LiCrSe2 (R3m)
functional: PET-OMat-S (machine-learned potential)
incompressibility: 48 GPa

NbFe2 (#139)
functional: PBEsol
incompressibility: 207 GPa

HfNb3N4 (#47)
functional: PET-OMAD-S (machine-learned potential)
incompressibility: 276 GPa

Nb2RuNiSn2 (#122)
functional: PBEsol
incompressibility: 166 GPa

La3CdAl3Ge2 (#189)
functional: PBEsol
incompressibility: 72 GPa

Na4H4TeS3 (P1)
functional: PBEsol
incompressibility: 23 GPa

YInGaAlN4 (#6)
functional: PET-OMAD-S (machine-learned potential)
incompressibility: 142 GPa

Ti3N (#167)
functional: GFN1-xTB (tight binding)
incompressibility: 184 GPa

Ba2SrMgS4 (#10)
functional: MACE-MPA-0 (machine-learned potential)
incompressibility: 47 GPa

AlGeP (#156)
functional: PBEsol
incompressibility: 80 GPa

TlHfS2Cl (P21/m)
functional: PBEsol
incompressibility: 29 GPa

Ta2NbMoP4 (Pmm2)
functional: PBEsol
incompressibility: 216 GPa

Ta3Ir4Cu (Pmmm)
functional: PET-MAD-S 1.6 (machine-learned potential)
incompressibility: 232 GPa

YTeF (#63)
functional: HISS
incompressibility: 49 GPa

NaK2OCl (#127)
functional: r2SCAN
remark: doubtful
incompressibility: 27 GPa

BaSrCd2O2S2 (#156)
functional: MACE-MPA-0 (machine-learned potential)
incompressibility: 49 GPa

MoWGe2Si2 (#65)
functional: PBEsol
incompressibility: 205 GPa

TiAg2 (#129)
functional: SevenNet-l3i5 (machine-learned potential)
incompressibility: 102 GPa

Mo3Bi (#223)
functional: r2SCAN
incompressibility: 211 GPa

Ti2Nb2Ru (R-3m)
functional: HSE06
incompressibility: 178 GPa

Y4SiGeS2 (#119)
functional: PET-OMat-S (machine-learned potential)
incompressibility: 73 GPa

SnSi5C6 (#25)
functional: LDA
incompressibility: 213 GPa

SrMg2In3Pd2 (#8)
functional: PBEsol
incompressibility: 60 GPa

PbSi7C8 (F-43m)
functional: vdW-DF2
incompressibility: 167 GPa